Simulation summary

Within GGA-PBEsol, InCu₂Au (P3m1) (remark: doubtful) is found to have a mean Fermi velocity of 8.827 10⁵ m/s.

CuCaSe₂ (P4/mmm) was studied in LDA, where its mean Fermi velocity equals 5.872 10⁵ m/s.

NiCu2Ag (P4/mmm) (on the lattice of NiCu2Zn) was studied in GGA-PBEsol (remark: doubtful), where its mean Fermi velocity equals 5.389 10⁵ m/s.

AuCu3-type YIn3 (Pm-3m) (at 4 GPa) was studied in PW91 (remark: doubtful), where its mean Fermi velocity equals 6.918 10⁵ m/s.

TiMoCu2 (P-6m2) was studied in r2SCAN+rVV10 (remark: doubtful), where its mean Fermi velocity equals 3.106 10⁵ m/s.

hcp titanium (pressurized to 12 GPa) was studied in revPBE (remark: doubtful), where its mean Fermi velocity equals 2.770 10⁵ m/s.

CuPt₃ (Pm-3m) (in the Au₃Cu lattice) was studied in r²SCAN, where its mean Fermi velocity equals 3.662 10⁵ m/s.

CdCu (P4/mmm) (in the PdCd lattice) was studied in MS2 (remark: doubtful), where its mean Fermi velocity equals 13.66 10⁵ m/s.

AgTi (P4/nmm) (in the TiCd lattice) was studied in vdW-DF-C09 (remark: doubtful), where its mean Fermi velocity equals 2.422 10⁵ m/s.

Within GGA-PBE, TaAgCo2 (P4/mmm) (on the lattice of TaRuCo2) is found to have a mean Fermi velocity of 2.724 10⁵ m/s and a largest spin moment on one atom of 0.000 μB.

Within r²SCAN, 4H-metallic silver (P6₃/mmc) (P63/mmc symmetry prior to optimization) (remark: doubtful) is found to have a mean Fermi velocity of 14.40 10⁵ m/s.

Ti2Ag (I4/mmm) (on the lattice of Zr2Ag) was studied in GGA-PBE, where its mean Fermi velocity equals 3.019 10⁵ m/s.

Within PBEsol+SOC, ScGe (Cmcm) (remark: doubtful) is found to have a mean Fermi velocity of 4.505 10⁵ m/s.

nickel monoselenide (NiSe) (P6₃/mmc) (in the NiS lattice) was studied in GGA-PBEsol (remark: doubtful), where its mean Fermi velocity equals 4.695 10⁵ m/s.

PtLi (P-6m2) was studied in GGA-PBEsol, where its mean Fermi velocity equals 8.645 10⁵ m/s, its Drude plasma energy (mean over directions) equals 6.833 eV, its Drude plasma energy (in the basal plane) equals 8.000 eV, its Drude plasma energy (along c) equals 3.473 eV, its resistivity times mean free path, ρλ (mean over directions) equals 9.715 10⁻¹⁶ Ω m² and its resistivity times mean free path, ρλ (in the basal plane) equals 7.284 10⁻¹⁶ Ω m².

MoNbTa (P3m1) was studied in GGA-PBEsol (remark: doubtful), where its mean Fermi velocity equals 4.939 10⁵ m/s.